Calculated properties

Q: What does r2SCAN molecular dynamics give for one impact of a neutral 5 eV H atom on Cl-terminated Si0.5Ge0.5(100)-(2×1) (one Cl per dimer atom) (0° incidence, line of flight 0.53 Å from Cl located 2.0 Å above the top and 1.22 Å from Ge located at the top, surface temperature 0 K, depths relative to the host's highest atom, below positive) (remark: one trajectory, not a mean)?
A: The projectile depth at 11.4 fs is -2.91 Å, the projectile depth at 13.5 fs is -3.03 Å, the projectile depth at 17.7 fs is -3.32 Å, the projectile depth at 19.8 fs is -3.50 Å, the projectile depth at 21.9 fs is -3.70 Å and the projectile depth at 26.1 fs is -4.11 Å.

Task: estimate the HSE06+rVV10 on r2SCAN+rVV10 geometries result for isolated Sr atom on free-standing monolayer 1H-MoS2 containing a tilt grain boundary of misorientation angle 21.8° made of 5- and 7-membered rings with S-S homoelemental bonds (relaxed adsorbed position, 120 atoms per periodic cell of the sheet) (remark: the cell has a second, opposite boundary; the spin state depends on the k-mesh).
Answer: E_HOMO − E_vac (atom side) -5.07 eV and absolute LUMO level on the vacuum scale, atom side -4.69 eV

Task: estimate the LAK on r2SCAN geometries result for an O atom (bonded to 3 In; 3.49 Å from the defect) at interstitial H (charge -1; as H on metal; nearest metals In at 1.9 Å, In at 2.8 Å, In at 2.8 Å, In at 3.1 Å and In at 3.5 Å) in amorphous-phase In2O3 (remark: such values missed their lab check; a learned potential made the glass; usually not the lowest form at this charge).
Answer: nuclear quadrupole coupling constant C_Q of ¹⁷O 4.98 MHz

Task: estimate the ωB97X-D3(BJ) result for gaseous BMe3(PMe3) (name: trimethyl(trimethylphosphine)boron).
Answer: ZPE 6.295 eV

Task: estimate the PBEsol ΔSCF on r2SCAN+rVV10 geometries result for a surface Co atom (bonded to 9 Co, and to F of the adsorbate; level with the adsorbate-free surface's top heavy atom; one of 6 alike) beside the adsorbed product of the step WF5* → WF4* + F* (earlier: WF6 dissociates at its bond to F) on bare Co(0001) (coverage 1.19 per nm²) (remark: its lab check passed, but had no case like this; the product may have lower forms; about the mean of a spin-split line).
Answer: Co 2p3/2 binding energy shift relative to the substrate peak -0.21 eV

Q: What does r2SCAN+rVV10 on rev-vdW-DF2 geometries give for an ordered monolayer of the phosphonic acid C2H7O3P (R-PO(OH)2 → RPO3H* + H*, R = ethyl, H* on a surface anion) on clean rutile TiO2(110) (remark: this kind of calculation missed its lab check; sensitive to the slab's thickness; at one density or more, not every molecule is bonded to the surface; at one density or more, a proton has passed between the heads, so the equation gives their average form; at one density or more, protons moved, so the layer isn't quite the equation's product)?
A: The molecular areal density of lowest energy per molecule (candidates 2.61, 3.49 and 5.23) is 2.61 molecules/nm².

Q: What does r²SCAN give for the substitutional-interstitial Ta-O pair (Ta on the Mo site) in Mo (space group No. 229) (108-site cell, d_pair = 2.12 Å, 2 host neighbors in common, CN(O–Mo) = 3) (remark: not checked against measurements)?
A: The E_bind (> 0 attractive, < 0 repulsive) is 0.290 eV.

Task: estimate the harmonic transition-state theory on rev-vdW-DF2 result for the reaction PtCl2(CO)2* → PtCl2(CO)* + CO* on Si-terminated PtSi(011) (axes b < a < c) precovered with 15.8 Si per nm² (slab cell with a surface area of 1.58 nm²) (remark: this method missed its lab check on clean surfaces' barriers; the search may have missed a lower arrangement of the layer; only an estimate, as no saddle converged; may be too fast, as any rise to the separated fragments isn't counted).
Answer: log₁₀ of the surface reaction probability per collision from the gas phase at 300 °C 0.0

Q: What does r2SCAN with HSE06 band edges give for Sr replacing Ga (Sr_{Ga}) in Ga3AlP4 (space group No. 215) (ordered alloy) (remark: a charge may not be stable; this method missed its lab check)?
A: The (1+/0) charge transition level above the VBM is 0.04 eV and the (1+/0) charge transition level below the CBM is 2.25 eV.

Q: What does G0W0@ωB97X-D3(BJ)//ωB97X-D3(BJ) give for gaseous IrCp(OH2) (name: aqua(cyclopentadienyl)iridium) (remark: not checked against measurements; a ground state's spin is unsure)?
A: The electron binding energy of occupied level 7, numbered downward from the highest with degenerate levels taken together is 7.8 eV, the electron binding energy of occupied level 8, numbered downward from the highest with degenerate levels taken together is 9.2 eV, the electron binding energy of occupied level 9, numbered downward from the highest with degenerate levels taken together is 9.9 eV, the electron binding energy of occupied level 10, numbered downward from the highest with degenerate levels taken together is 12.8 eV, the electron binding energy of occupied level 11, numbered downward from the highest with degenerate levels taken together is 12.8 eV and the electron binding energy of occupied level 12, numbered downward from the highest with degenerate levels taken together is 13.5 eV.

Task: estimate the r2SCAN+rVV10 result for an AbC CaB-derived ZrSSe/SnSe2 bilayer with the upper ZrSSe layer translated by 5/12 of the long diagonal, Se-Zr-S from the bottom (sites lettered from the bottom, anions upper-case, strained to a shared lattice, AbC AbC at 1/3) (remark: not checked against measurements).
Answer: ΔE relative to AbC AbC stacking 10.78 meV per unit cell, spacing of the atomic planes bounding the van der Waals gap 3.178 Å and Δφ (electrostatic potential in vacuum, above minus below) 62.2 mV

Q: What does r2SCAN molecular dynamics give for the recoil ejection of Cu from the surface of initially bare Cu(111), then modified (added H: 27.3 per nm²) (kick along the outward normal to the Cu atom, which has 9 Cu-Cu and 4 Cu-H bonds to the surface and lies 0.98 Å below the highest atom, 0.66 nm² cell at 0 K, one trajectory after a recoil of 6.027 eV, the departing fragment being the kicked atoms with any ligands that hung on them, less any that have broken away) (remark: may be off, as the trajectory didn't conserve energy well)?
A: The backward pull on the departing fragment at 13.58 fs is 0.29 eV/Å, the backward pull on the departing fragment at 24.33 fs is 0.63 eV/Å, the backward pull on the departing fragment at 37.48 fs is 1.79 eV/Å, the backward pull on the departing fragment at 50.68 fs is 2.19 eV/Å, the backward pull on the departing fragment at 66.08 fs is 2.02 eV/Å and the backward pull on the departing fragment at 83.69 fs is 1.63 eV/Å.